Simulation summary

RPBE gives the (01-15) Y2CdGa3Ge surface [P-3m1, No. 164] an adsorption energy of O by RPBE of -1.84 eV. RPBE predicts that the (110) surface of MnAuHg [P4mm] (slab: large) has an adsorption energy of O by RPBE of -0.15 eV. RPBE predicts that the (100) surface of Ni3InN [Pm-3m] has an adsorption energy of O by RPBE of 0.97 eV, an adsorption energy of CO by RPBE of -1.24 eV and an adsorption energy of O less that of CO by RPBE of 2.21 eV. RPBE gives the (001) RhIr8HgAl8 surface [P4/nmm, No. 129] (slab: large) an adsorption energy of O by RPBE of 2.49 eV, an adsorption energy of OOH by RPBE of 4.04 eV and an adsorption energy of O less that of OOH by RPBE of -1.55 eV. RPBE gives the (010) surface of Pd2Cu5Hg2 [Cmmm] (remark: relaxed again to a volume 8% larger than its try's) an adsorption energy of O by RPBE of 2.49 eV, an adsorption energy of OOH by RPBE of 4.14 eV and an adsorption energy of O less that of OOH by RPBE of -1.64 eV. RPBE predicts that the (110) Co3Bi2S2 surface [I2_13, No. 199] (remark: relaxed again to a volume 11% larger than its try's) has an adsorption energy of O by RPBE of 0.46 eV, an adsorption energy of CO by RPBE of -1.99 eV and an adsorption energy of O less that of CO by RPBE of 2.44 eV. RPBE gives the (010) Nb3Rh2B4 surface [Immm, No. 71] an adsorption energy of O by RPBE of 0.08 eV, an adsorption energy of CO by RPBE of -1.49 eV and an adsorption energy of O less that of CO by RPBE of 1.57 eV. RPBE gives the (110) CrMn4Si2 surface [Ibam, No. 72] an adsorption energy of O by RPBE of -0.88 eV, an adsorption energy of C by RPBE of 1.51 eV and an adsorption energy of C less that of O by RPBE of 2.39 eV. RPBE predicts that the (0001) Pd2Pt5Hg2Bi4Te2 surface [R-3m, No. 166] has an adsorption energy of O by RPBE of 2.22 eV, an adsorption energy of OOH by RPBE of 4.09 eV and an adsorption energy of O less that of OOH by RPBE of -1.87 eV. RPBE predicts that the (0001) Cu3AsTe3Se surface [R3m, No. 160] has an adsorption energy of O by RPBE of 1.51 eV. RPBE gives the (20-21) surface of CoNi3 [P-3m1] (slab: large) an adsorption energy of O by RPBE of 0.13 eV. RPBE gives the (001) Ni7In2GaN2 surface [Amm2, No. 38] an adsorption energy of O by RPBE of 0.93 eV, an adsorption energy of CO by RPBE of -1.01 eV and an adsorption energy of O less that of CO by RPBE of 1.94 eV.